First-principles data

zirconium silver antimonide Zr5AgSb3 in P6_3/mcm by r2SCAN -> lightness in the CIE L*a*b* color space 76, a* value 1, b* (CIELAB color) 8, C* value in CIELAB color space 8
barium silver aluminum germanide Ba2Ag3Al4Ge in P-4m2 by r2SCAN -> lightness in the CIE L*a*b* color space 80, a* value 4, b* (CIELAB color) 7, C* value in CIELAB color space 8
TiRu6Ga5 intermetallic in Cmmm by r2SCAN -> lightness in the CIE L*a*b* color space 71, a* value -3, b* (CIELAB color) -7, C* value in CIELAB color space 8
CaNiZn intermetallic in P6_3/mmc by r2SCAN -> lightness in the CIE L*a*b* color space 82, a* value 1, b* (CIELAB color) 1, C* value in CIELAB color space 1
Pd2AgBi2 intermetallic in Immm by r2SCAN -> lightness in the CIE L*a*b* color space 81, a* value 2, b* (CIELAB color) 4, C* value in CIELAB color space 5
Y3Pd3Al intermetallic in Cmcm by r2SCAN -> lightness in the CIE L*a*b* color space 81, a* value -2, b* (CIELAB color) 18, C* value in CIELAB color space 19
yttrium iron boride YFe2B2 in I4/mmm by r2SCAN -> lightness in the CIE L*a*b* color space 74, a* value -1, b* (CIELAB color) 0.00, C* value in CIELAB color space 1
Na6CdGe2 in C2/m by r2SCAN -> lightness in the CIE L*a*b* color space 75, a* value 2, b* (CIELAB color) 0.00, C* value in CIELAB color space 2
BaPdPtAl2 intermetallic in P4/nmm by r2SCAN -> lightness in the CIE L*a*b* color space 84, a* value -4, b* (CIELAB color) 11, C* value in CIELAB color space 11
TiMo5 intermetallic in C2/m by r2SCAN -> lightness in the CIE L*a*b* color space 81, a* value 0.00, b* (CIELAB color) -1, C* value in CIELAB color space 1
Ti6GaAl intermetallic in P-6m2 by r2SCAN -> lightness in the CIE L*a*b* color space 80, a* value 1, b* (CIELAB color) 2, C* value in CIELAB color space 2
YbPdZn intermetallic in Pnma by r2SCAN -> lightness in the CIE L*a*b* color space 83, a* value -3, b* (CIELAB color) 3, C* value in CIELAB color space 4
lanthanum zinc silicide LaZnSi in I-4m2 by r2SCAN -> lightness in the CIE L*a*b* color space 74, a* value 1, b* (CIELAB color) 1, C* value in CIELAB color space 1
Sc2Mg3Ag2Au intermetallic in P-4m2 by r2SCAN -> lightness in the CIE L*a*b* color space 76, a* value 1, b* (CIELAB color) 4, C* value in CIELAB color space 4
TaPt5 intermetallic in Cmmm by r2SCAN -> lightness in the CIE L*a*b* color space 81, a* value 5, b* (CIELAB color) -2, C* value in CIELAB color space 5
Am2Ti2O5S2 in I4/mmm by r2SCAN -> lightness in the CIE L*a*b* color space 53, a* value -2, b* (CIELAB color) 1, C* value in CIELAB color space 2
mercury bismuth antimonide HgBiSb in I4mm by r2SCAN+rVV10 -> lightness in the CIE L*a*b* color space 91, a* value -3, b* (CIELAB color) 1, C* value in CIELAB color space 3
NbCoNiGa intermetallic in F-43m by r2SCAN -> lightness in the CIE L*a*b* color space 74, a* value 1, b* (CIELAB color) -4, C* value in CIELAB color space 4
palladium phosphide Pd8P in I4/mmm by r2SCAN -> lightness in the CIE L*a*b* color space 86, a* value 0.00, b* (CIELAB color) 5, C* value in CIELAB color space 5
SrCaZn2Bi4 in I4mm by r2SCAN+rVV10 -> lightness in the CIE L*a*b* color space 73, a* value -1, b* (CIELAB color) -12, C* value in CIELAB color space 12
lanthanum telluride La2Te5 in Cmcm by r2SCAN+rVV10 -> lightness in the CIE L*a*b* color space 62, a* value 18, b* (CIELAB color) -1, C* value in CIELAB color space 18
Y3ScMg4 intermetallic in P4/mmm by r2SCAN -> lightness in the CIE L*a*b* color space 78, a* value 1, b* (CIELAB color) -1, C* value in CIELAB color space 2
Sr2CaZn2 intermetallic in P4/mbm by r2SCAN -> lightness in the CIE L*a*b* color space 88, a* value 2, b* (CIELAB color) 0.00, C* value in CIELAB color space 2
tetragonal Nb3Si by r2SCAN -> lightness in the CIE L*a*b* color space 80, a* value 1, b* (CIELAB color) 2, C* value in CIELAB color space 2